DFT results

reaction of adsorbed N$_2$H$_4$ with adsorbed F to give adsorbed NH$_2$NH and adsorbed HF on Mo(110) pre-covered with 10.7 F atoms per nm², in-plane cell area 1.12 nm² / rev-vdW-DF2 (remark: this method missed its lab check on clean surfaces' barriers; the layer rearranges into a higher form than its reference, and a lower one may exist; the layer has a lower arrangement that the search missed) / reaction barrier referenced to the separately adsorbed reactants: 1.29 eV
reaction Ru(Cp)* + O* → Ru(cyclo[CCHCHCHCH])* + OH* on Ru(10-11) / optB88-vdW//rev-vdW-DF2 (remark: the same calculation in rev-vdW-DF2 missed its lab check) / reaction barrier referenced to the separately adsorbed reactants: 1.69 eV